($\bar{1}$11)-oriented monoclinic HfO$_2$ after surface hydroxylation (2.3 × 10¹⁴ terminal and 2.3 × 10¹⁴ bridging OH groups/cm²), surface O atom (bonded to 2 H and Hf; 0.2 Å above the adsorbate-free surface's top heavy atom) beside intact adsorbed TiI4, adsorption density 0.76 nm⁻² by PBEsol ΔSCF on r2SCAN+rVV10 geometries (remark: its lab check passed, but had no case like this; a bond of the surface opens) => O 1s binding energy (referenced to the vacuum level of the adsorbate-free surface, calibrated to one measured line) 539.05 eV, O 1s CLS relative to the substrate component 3.70 eV
(111) surface of platinum with 25% of its fcc hollows occupied by oxygen in a 2×2 superstructure, O atom (in C2H3O; bonded to C, and to Pt of the surface) of reacted acetic acid (split into C2H3O (on O and Pt) and OH (on Pt)), adsorption density 0.94 nm⁻² by PBEsol ΔSCF on r2SCAN+rVV10 geometries (remark: other products may be lower) => BE(O 1s) relative to the Fermi edge with single-line experimental calibration 530.97 eV
clean (11$\bar{2}$0) surface of the 4H polytype of SiC, O atom (bonded to C, and to Si of the surface) of intact adsorbed acetylacetone (enol), adsorption density 0.93 nm⁻² by PBEsol ΔSCF on r2SCAN+rVV10 geometries (remark: at best metastable, as a reacted form is lower) => O 1s binding energy (referenced to the vacuum level of the adsorbate-free surface, calibrated to one measured line) 536.64 eV
α-cristobalite SiO2(101) with 4.9 single silanols per nm², O atom (in CHO2Ru; bonded to C and Ru; accepting an H bond from O; one of 2 alike) of the adsorbed product of the step O-Ru(C5H5)* + HCOOH → O-Ru(O2CH)* + CpH (earlier: RuCp2 binds at O-H and loses Cp as CpH), coverage 0.61 per nm² by PBEsol ΔSCF on r2SCAN+rVV10 geometries (remark: its lab check passed, but had no case like this; the product may have lower forms) => O 1s binding energy (referenced to the vacuum level of the adsorbate-free surface, calibrated to one measured line) 538.39 eV, O 1s CLS relative to the substrate component 0.45 eV
hydroxylated monoclinic ZrO2(-111), with 4.5 bridging OH per nm², surface O atom (bonded to 3 Zr, and to Zr of the adsorbate; 0.9 Å below the adsorbate-free surface's top heavy atom) beside the adsorbed product of the step O-Zr(C5H5)(NMe2)2* → O-Zr(C5H5)(NMeCH2)* + HNMe2 (earlier: ZrCp(NMe2)3 binds at O-H and loses NMe2 as HNMe2), coverage 0.75 per nm² by HSE06 ΔSCF on r2SCAN+rVV10 geometries (remark: its lab check passed, but had no case like this; the product may have lower forms) => O 1s binding energy (referenced to the vacuum level of the adsorbate-free surface, calibrated to one measured line) 534.70 eV, O 1s CLS relative to the substrate component 0.06 eV
hydroxylated anatase TiO$_2$(001) surface (4.7 terminal OH/nm²), O atom (bonded to C, and to Ti of the surface) of intact adsorbed MeCHO, adsorption density 0.78 nm⁻² by PBEsol ΔSCF on r2SCAN+rVV10 geometries (remark: the real surface's full reconstruction is left out; at best metastable, as a reacted form is lower; less sure, as electrons probably drifted into a level that the hole pulls down) => O 1s binding energy (referenced to the vacuum level of the adsorbate-free surface, calibrated to one measured line) 538.34 eV, O 1s CLS relative to the substrate component 2.65 eV
bare amorphous Al$_2$O$_3$ substrate, surface O atom (bonded to 2 Al; 2.8 Å below the adsorbate-free surface's top heavy atom) beside intact adsorbed RuCp2, adsorption density 0.90 nm⁻² by r2SCAN ΔSCF on r2SCAN+rVV10 geometries (remark: its lab check passed, but had no case like this; one small patch, and a learned potential made the glass; a bond of the surface opens) => O 1s binding energy (referenced to the vacuum level of the adsorbate-free surface, calibrated to one measured line) 536.11 eV, O 1s CLS relative to the substrate component -0.76 eV, initial-state component of the O 1s binding energy shift with respect to the substrate line -0.50 eV, ΔBE_final(O 1s) vs. substrate peak -0.26 eV
amorphous Ta$_2$O$_5$ surface at a coverage of 4.7 OH per nm², O atom (bonded to C, and to Ta of the surface) of intact adsorbed acetic acid, adsorption density 0.79 nm⁻² by PBEsol ΔSCF on r2SCAN+rVV10 geometries (remark: its lab check passed, but had no case like this; one small patch, and a learned potential made the glass; the surface is metastable, as it has a lower form; at best metastable, as a reacted form is lower) => O 1s binding energy (referenced to the vacuum level of the adsorbate-free surface, calibrated to one measured line) 537.39 eV, O 1s CLS relative to the substrate component 2.05 eV
adsorbate-free In$_2$O$_3$(111) in the bixbyite structure, surface O atom (bonded to 3 In, and to Ti of the adsorbate; 0.5 Å below the adsorbate-free surface's top heavy atom; O-In 2.13 to 2.22 Å, O-adsorbate Ti 2.46 Å) beside reacted TiCl4 (split into Cl3Ti (on In and O) and Cl (on In)), adsorption density 0.56 nm⁻² by HSE06 ΔSCF on r2SCAN+rVV10 geometries (remark: its lab check passed, but had no case like this; other products may be lower) => O 1s binding energy (referenced to the vacuum level of the adsorbate-free surface, calibrated to one measured line) 534.94 eV, O 1s CLS relative to the substrate component 0.04 eV
hydroxylated wurtzite ZnO(0001), with 5.6 bridging OH per nm², O atom (in CH3O; bonded to C, and to 3 Zn of the surface) of the adsorbed product of the step OH* + MeOH → OMe* + H2O, coverage 0.92 per nm² by r2SCAN ΔSCF on r2SCAN+rVV10 geometries (remark: the slab has an unscreened polarization field; the slab's own field lowers the top's lines by roughly 0.2 eV against the substrate's; the product may have lower forms) => O 1s binding energy (referenced to the vacuum level of the adsorbate-free surface, calibrated to one measured line) 534.33 eV, O 1s CLS relative to the substrate component 1.06 eV, initial-state component of the O 1s binding energy shift with respect to the substrate line 0.30 eV
(0001)-oriented hexagonal La$_2$O$_3$ with a hydroxylated surface carrying 10.0 OH sites per nm², surface O atom (bonded to 3 La, and to Si of the adsorbate; 0.2 Å below the adsorbate-free surface's top heavy atom) beside the adsorbed product of the step O-H* + Si2Cl6 → O-Si(SiCl3)Cl2* + HCl (SiCl3 = trichlorosilyl), adsorption density 0.83 nm⁻² by HSE06 ΔSCF on r2SCAN+rVV10 geometries (remark: its lab check passed, but had no case like this; one of several forms of this termination; the surface is metastable, as it has a lower form; the product may have lower forms; a little less sure, as it converged slowly) => O 1s binding energy (referenced to the vacuum level of the adsorbate-free surface, calibrated to one measured line) 533.94 eV
bare W(110) surface, O atom (bonded to C, and to 2 W of the surface) of intact adsorbed butanal, adsorption density 0.88 nm⁻² by RPBE ΔSCF on r2SCAN+rVV10 geometries (remark: its lab check passed, but had no case like this) => BE(O 1s) relative to the Fermi edge with single-line experimental calibration 531.50 eV
bare Ge(100), with buckled dimers (p(2×2)), O atom (bonded to H and C; donating an H bond to O) of intact adsorbed hexafluoroacetylacetone (enol), coverage 0.78 per nm² by PBEsol ΔSCF on r2SCAN+rVV10 geometries (remark: its lab check passed, but had no case like this) => O 1s binding energy (referenced to the vacuum level of the adsorbate-free surface, calibrated to one measured line) 537.25 eV
AlN(10$\bar{1}$0) with one OH on each surface Al atom and one H on each surface N atom, surface O atom (bonded to H and Al, and to Ga of the adsorbate; donating an H bond to O; level with the adsorbate-free surface's top heavy atom) beside intact adsorbed GaMe3, adsorption density 1.08 nm⁻² by HSE06 ΔSCF on r2SCAN+rVV10 geometries (remark: its lab check passed, but had no case like this; the surface is metastable, as it has a lower form) => O 1s binding energy (referenced to the vacuum level of the adsorbate-free surface, calibrated to one measured line) 536.53 eV
bare β-Si3N4(0001), O atom (bonded to C, and to Si of the surface; O-C 1.33 Å, O-surface Si 1.71 Å; one of 2 alike) of intact adsorbed dicobalt hexacarbonyl tert-butylacetylene, coverage 0.67 per nm² by PBEsol ΔSCF on r2SCAN+rVV10 geometries (remark: its lab check passed, but had no case like this; the surface is metastable, as it has a lower form; partly dissociated, with a bond stretched by over 18%; at best metastable, as a reacted form is lower; a bond of the surface opens; less sure, as electrons probably drifted into a level that the hole pulls down) => O 1s binding energy (referenced to the vacuum level of the adsorbate-free surface, calibrated to one measured line) 537.70 eV
β-phase Ga$_2$O$_3$ (010) facet with a hydroxyl layer of 5.8 terminally bound and 5.8 bridge-bonded OH per nm², surface O atom (bonded to H and Ga, and to Ti of the adsorbate; 0.4 Å below the adsorbate-free surface's top heavy atom; one of 2 alike) beside the adsorbed product of the step O-H* + Ti(OiPr)4 → O-Ti(OiPr)3* + iPrOH, adsorption density 0.73 nm⁻² by PBEsol ΔSCF on r2SCAN+rVV10 geometries (remark: its lab check passed, but had no case like this; the product may have lower forms) => O 1s binding energy (referenced to the vacuum level of the adsorbate-free surface, calibrated to one measured line) 537.04 eV, O 1s CLS relative to the substrate component 1.27 eV